DFT results

Crystal  Functional  Relative energy vs. the P63/mmc polymorph [meV/atom]
B3 MgO  PBEsol  85.16